Simulation summary

PET-MAD-S 1.6 (machine-learned potential) gives the (111) surface of Pd6Zn2B [Fm-3m] (13.7 Å film) a surface energy σ of 1.40 J/m^2.
r²SCAN predicts that tetragonal Cs2N3Br [#127] has a calculated VBM–CBM gap of 4.54 eV.
HSE06 gives a (10-10) slab of hexagonal Co5Fe [#189] (3.7 Å film) a calculated VBM–CBM gap of 0.00 eV.
LDA gives a neutral Mn antisite on the As site (Mn(As)) in orthorhombic Mn2CaNAs [#63] (30-atom cell) (remark: doubtful: the moment doesn't fit the electron count, so bands are partly filled on this k-mesh) a total spin magnetic moment of the cell of 5.428 μB and a largest on-site spin moment of 3.556 μB.
rev-vdW-DF2 gives a neutral Al vacancy defect (Vac(Al)) (4-fold site) in tetragonal Al3ZnBa [#107] (45-atom cell, from the pure elements) (remark: doubtful: it includes the strain energy of another functional's geometry) a formation energy E_f of 1.37 eV.
r²SCAN predicts that substitutional vanadium on the Hf site (site 1 of 3) in monoclinic Hf5ScC6 [#12] (1 in 20) has a substitution energy E_sub of 1.50 eV.
r²SCAN gives the (100) surface of KNaCdSnS4 [I-4] (17.4 Å film) a calculated minimum direct band gap of 2.370 eV.
HSE06 gives Cd3BPO7 [Cm] a calculated VBM–CBM gap of 4.02 eV.
r²SCAN predicts that a neutral Sr-on-Ca antisite in SrCaGa4 [F-43m] (48-atom cell) has an average outward movement of the atoms coordinating the defect site of 0.029 Å and a largest displacement of a host atom of 0.037 Å.
GGA-PBEsol gives Bi3ScO6 [R-3] a formation energy from the elements of -1.84 eV per atom.
HSE06 predicts that Fe substituting for Rh in RhP3 [Im-3] (1 in 8) has a density of electronic states g(E) within roughly 0.4 eV on either side of the Fermi level of 0.093 states/eV per atom.
optPBE-vdW predicts that AgInS2 [Pmn21] has a density of electronic states g(E) within roughly 0.4 eV on either side of the Fermi level of 0.076 states/eV per atom.
GGA-PBEsol gives a neutral In antisite on the Al site (In(Al)) in orthorhombic Al2In2NP3 [#25] (32-atom cell, from the pure elements) a formation energy E_f of 1.25 eV.
r2SCAN+SOC predicts that Hg substituting for Al in β1-Cu3Al [Fm-3m] (1 in 8) (remark: doubtful: it includes the strain energy of another functional's geometry) has a substitution energy E_sub of 1.32 eV.
N12 predicts that a (11-20) slab of rhombohedral In2Zn2O5 [#160] (6.9 Å film) has a conduction band minimum below the vacuum level of 4.48 eV.
r²SCAN predicts that tetragonal Ti5Ge2Sb [#140] has a cell length a of 6.709 Å and a c lattice constant of 12.00 Å.